First-principles data

[PBE0-D3(BJ)//ωB97X-D3(BJ)] gas-phase dissociative ionization e⁻ + BCl3(NCMe) → BCl2(NCMe)⁺ + Cl + 2 e⁻, NCMe: acetonitrile (remark: not checked against measurements): thermochemical threshold energy at 0 K = 9.98 eV
[r2SCAN+rVV10] H-precovered Si(001)-(2×1), reaction site excepted, with one P atom in the subsurface directly under the site, reaction Cl* + H* → HCl(g) (recombinative desorption) at neighbouring atoms of two dimers in one row (Si-Cl and Si-H), periodic surface cell, 2.36 nm²: zero-point correction to the activation barrier = -0.09 eV, zero-point correction to the reaction energy (to the separated products) = -0.08 eV
[PBE0-D3(BJ)//ωB97X-D3(BJ)] gas-phase dissociative ionization e⁻ + Al(MeCp)Me → Al(MeCp) + CH3⁺ + 2 e⁻ (remark: not checked against measurements): thermochemical threshold energy at 0 K = 11.12 eV
[rev-vdW-DF2] bare Mo(110), ordered monolayer of the amine C12H27N (R-NH2 → RNH2*, R = dodecyl), 3.58 molecules per nm², 1 per cell (remark: not checked against measurements): reaction energy per molecule (from the uncoated surface and the gas, negative if favourable) = -2.08 eV, reaction energy per area (from the uncoated surface and the gas, negative if favourable) = -7.4 eV/nm², work function of the uncoated surface = 4.86 eV